Simulation summary

Q: What does RPBE give for selenium diffusion along the Σ5 (210)[001] symmetric tilt grain boundary in fcc silver (remark: the same calculation in r2SCAN missed its lab check; may depend on the cell's width)?
A: The segregation energy from its most stable site in bulk Ag (negative if bound) is -0.39 eV.